Calculations on Ca2Pd4SnGe3 (space group P-4m2) with DFT (r2SCAN) yield a formation energy from the elements of -0.69 eV atom⁻¹.
Calculations on Sn3PdIr2Sc3 (space group P-62m, no. 189) with DFT (r2SCAN) yield a formation energy from the elements of -0.88 eV atom⁻¹.
Calculations on Tb2NdRb3Se6 (space group C2/m, no. 12) with r2SCAN+rVV10 yield a formation energy from the elements of -2.04 eV atom⁻¹.
With r2SCAN+U, we obtain for HgCuCs2F6 (space group I4/mmm, no. 139) a formation energy from the elements of -2.31 eV atom⁻¹.